In6As5P (space group Cm) by PET-OMat-S (machine-learned potential) => θD from elastic constants 245.2 K